Computed values

According to a mean-field microkinetic model on rev-vdW-DF2 (worse than guessing on published processes), thermal ALD of MoSi2 on Si-terminated tetragonal MoSi2(112) from MoO2Br2, then SiHCl3, then H2 (doses: 10 Pa for 2 s then 100 Pa for 10 s then 100 Pa for 10 s, with 5 s purges) (remark: this model missed its lab check; some by-products' volatility is assumed; saturation is unsure, as dense layers rebuild the surface; no growth of MoSi2, with solid SiO2 favoured; that may be false, as this functional puts deposition too far uphill) has a net Mo growth per cycle (300 °C) of 0.00 atoms/nm² and a net Si growth per cycle (300 °C) of 0.025 atoms/nm².
At the rev-vdW-DF2 level, an ordered monolayer of the sulfonic acid C12H26O3S (R-SO3H → RSO3* + H*, R = dodecyl, H* on a surface anion) on adsorbate-free RuO2(110) (Γ = 3.4 molecules nm⁻², 2/cell) (remark: not checked against measurements; r2SCAN+rVV10's magnetism here may be an artefact) shows a work function of the uncoated surface of 5.68 eV.
According to r²SCAN+rVV10 on rescaled r²SCAN geometries, interstitial C in Ta2N in P-31m (most stable site, C taken from CH4 with release of H2) (remark: not checked against measurements; the lowest interstitial has a host atom off its site, which may take a high barrier to reach; in the undisturbed crystal it would dissolve less, bind to vacancies more strongly and perhaps move faster) has a solution energy (without zero-point energy) of 0.86 eV and a solution energy (with zero-point energy from r2SCAN) of 0.32 eV.
At the r²SCAN+rVV10 level, a bilayer of PtSSe (Se-Pt-S from the bottom) on GaS with its upper layer shifted 5/12 of the cell's long diagonal from AbbA AbC stacking (stacking letters from the bottom up, uppercase anions and lowercase cations, common strained lattice, AbbA BcA at a shift of 1/3) (remark: not checked against measurements) shows an energy relative to AbbA BcA stacking of 7.17 meV per unit cell, an interlayer spacing between the facing atomic planes of 3.281 Å and an electrostatic potential step (vacuum above minus below) of -846.0 mV.
At the r²SCAN with semicore states level, an O atom (bonded to 1 In and 2 Ga at 1.82 to 2.08 Å) (the lower in coupling of 2 such) in a-InGaO (In:Ga = 1:5) (quenched structure 5, no defects) (remark: such values missed their lab check; a learned potential made the glass) shows a quadrupole coupling C_Q of ¹⁷O of 3.25 MHz.
According to rev-vdW-DF2, a Ga adatom on bare RuAl(110) (remark: the same calculation in r2SCAN+rVV10 missed its lab check on metal adatoms) has an adsorption energy from the free atom (negative if bound) of -3.695 eV.
At the rev-vdW-DF2 level, the reaction SiCl4* → SiCl3* + Cl* on Si-terminated Mo3Si(110) precovered with 4.4 Cl per nm² (1.35 nm² cell) (remark: DFT didn't follow the whole path) shows a Si-Cl distance in the transition state (breaking bond) of 2.14 Å, a magnitude of the transition state's imaginary frequency (rigid slab) of 100 cm-1, a net Bader charge on the adsorbate in the transition state of -0.20 e and a zero-point correction to the forward barrier of -0.02 eV.
According to DFT-r2SCAN, a Ga atom (bonded to 5 O; 3.13 Å from the defect) at interstitial H (charge -1; as H on metal; nearest metals In at 1.8 Å, In at 1.9 Å, Ga at 2.9 Å, Ga at 3.0 Å and Ga at 3.1 Å) in amorphous multicomponent oxide with In, Ga and Zn cations in a mole ratio of 3:2:1 (remark: such values missed their lab check; a learned potential made the glass; usually not the lowest form at this charge; includes a lasting rearrangement of the glass) has a quadrupole coupling C_Q of ⁷¹Ga of -8.6 MHz and a field-gradient asymmetry η of 0.89.
At the ωB97M-V/C-PCM//B3LYP-D4 level, the aqueous cleavage of the Hf-N bond of Hf(NH2)3-NHHf(NH2)3 (a cluster model of a nitrogen-rich nitride of Hf) by F⁻ (3 additional explicit water molecules, 1 M etchant, pathway in which the metal first binds the incoming group) (remark: this method missed its lab check; includes the metal's uptake of water; the metal may hold too few waters; forms with a further bridge, which can be much lower, were left out) shows a Gibbs energy of the first intermediate relative to the separated reactants (with the bond whole and a new group other than water on the metal, 25 °C) of -318.7 kJ/mol, a Gibbs energy of the second transition state relative to the separated reactants (H transfer, 25 °C) of -272.5 kJ/mol, a Gibbs energy of the second intermediate relative to the separated reactants (with the bond whole and a new group other than water on the metal, 25 °C) of -298.1 kJ/mol and a Gibbs energy of the third transition state relative to the separated reactants (Hf-N breaks, 25 °C) of -250.7 kJ/mol.
According to LAK on r²SCAN geometries, an O atom (bonded to 1 In and 3 Zn at 1.94 to 2.12 Å) in amorphous In-Ga-Zn oxide (In:Ga:Zn = 1:3:6) (defect-free, quenched sample 5) (remark: such values missed their lab check; a learned potential made the glass) has a quadrupole coupling C_Q of ¹⁷O of -1.73 MHz.
According to PW6B95-D3(BJ)//ωB97X-D3(BJ), the gas-phase adduct of ZrCl4 with CH3CH2OH preceding protonolysis to Zr(CH3CH2O)Cl3 and HCl (singlet state) (remark: not checked against measurements) has an enthalpy at 298 K relative to the separated reactants of -77.7 kJ/mol.
At the rev-vdW-DF2 level, the reaction Mo(HBr)(NH)Br* → Mo(NH)Br* + HBr* on Mo/N-terminated β-Mo2N(001) shows a Mo-Br distance in the transition state (breaking bond) of 3.38 Å, a magnitude of the transition state's imaginary frequency (rigid slab) of 46 cm-1, a net Bader charge on the adsorbate in the transition state of -0.75 e and a zero-point correction to the forward barrier of -0.03 eV.
According to r²SCAN ΔSCF on r²SCAN+rVV10 geometries, an O atom (in C8H24N4O3Ta; bonded to 2 O) of the adsorbed product of the step O-Ta(NMe2)4* + O3 → O-Ta(NMe2)3(NMeCH2-OOOH)* (earlier: Ta(NMe2)5 binds at O-H and loses NMe2 as HNMe2) on (101) surface of α-cristobalite SiO2 with a single-silanol density of 4.9 nm⁻² (areal coverage of 0.61 per square nanometer) (remark: its lab check passed, but had no case like this; the product may have lower forms; less sure, as electrons probably drifted into a level that the hole pulls down) has a core-level O 1s binding energy (from the vacuum level of the adsorbate-free surface, calibrated to one measured line) of 539.87 eV, a core-level O 1s binding-energy shift (relative to the substrate's own line) of 1.90 eV and a final-state (screening) part of the O 1s shift (relative to the substrate's own line) of -1.23 eV.
At the ωB97M-V/C-PCM//B3LYP-D4 level, the aqueous-phase hydrolysis of the Ge-S linkage by water in the GeH2(OH)-SGeH3 cluster representing GeS2 (+3 explicit H2O, pure H2O, associative, not the lowest path found) (remark: this method missed its lab check; rough, as a constrained structure stands in for a saddle) shows a Gibbs energy barrier at 25 °C (largest rise from the reactants or any minimum reached first) of 98.8 kJ/mol.
According to HSE06+D3(BJ)//r²SCAN+rVV10, an isolated Ni atom on a WSe2 monolayer under 3% in-plane biaxial tensile strain (remark: the same calculation in r2SCAN+rVV10 missed its lab check on metal adatoms; the adatom is metastable, as it's lower once it enters or rearranges the surface) has an adsorption energy from the free atom (negative if bound) of -2.049 eV.
According to rev-vdW-DF2, an ordered monolayer of the phosphonic acid C18H39O3P (R-PO(OH)2 → RPO3* + H2, R = octadecyl) on adsorbate-free Al(111) surface (Γ = 4.84 molecules nm⁻², 1/cell) (remark: this kind of calculation missed its lab check; such tilts were far too large; the molecules pull a cation off the surface, and may etch it) has a tilt of the tails from the surface normal of 34 degrees.